Calculated properties

We ran PET-OMat-S (machine-learned potential) on the (010) surface of HFeSe2 [Pnnm] (8.9 Å film) and found that its surface energy is 0.3 J/m².
We ran MACE-MPA-0 (machine-learned potential) on the (1 0 0) Y₂Si₃N₄O₃ melilite surface (slab thickness = 11.5 Å) and found that its surface energy is 2.2 J/m².
When the (0 0 1) surface plane of hübnerite (WMnO₄) (slab thickness = 5.0 Å) is calculated with MACE-MPA-0 (machine-learned potential), the surface energy is 0.8 J/m².
We ran SevenNet-l3i5 (machine-learned potential) on the (0 1 0) orthorhombic Al₂Ni₂CoTi surface [#38] (slab thickness = 8.3 Å) and found that its surface energy is 1.6 J/m².
We ran DFT-PBE on the (0 0 1) tetragonal Zr₃CN₂ surface [#139] (slab thickness = 6.9 Å) (remark: doubtful: it includes the strain energy of another functional's geometry) and found that its surface energy is 1.2 J/m².
We ran DFT-PBEsol on the (0 0 1) tetragonal Zr₂Ag surface [#139] (slab thickness = 12.1 Å) and found that its surface energy is 2.5 J/m².
We ran PET-OMat-S (machine-learned potential) on the (0 1 0) monoclinic Ti₂SiGe surface [#12] (slab thickness = 3.7 Å) and found that its surface energy is 1.5 J/m².
When the (0 1 0) monoclinic GaInAs₂ surface [#8] (slab thickness = 4.1 Å) is calculated with DFT-PBE (remark: doubtful: it includes the strain energy of another functional's geometry), the surface energy is 0.4 J/m².
When the (1 1 0) orthorhombic Pt₂CoFe surface [#47] (slab thickness = 8.8 Å) is calculated with DFT-PBE (remark: doubtful: the reference from which the result counts may be unsound), the surface energy is 0.6 J/m².
When the (112̄0) CuPt-ordered In₂AsSb surface (slab thickness = 11.1 Å) is calculated with SevenNet-0 (machine-learned potential), the surface energy is 0.3 J/m².
When the (010) surface of In3Ga2P3As2 [Cm] (6.2 Å film) is calculated with PET-MAD-S 1.6 (machine-learned potential), the surface energy is 0.7 J/m².
When the (112̄0) trigonal Ga₂PSb surface [#156] (slab thickness = 6.2 Å) is calculated with PW91 (remark: doubtful: it includes the strain energy of another functional's geometry), the surface energy is 0.4 J/m².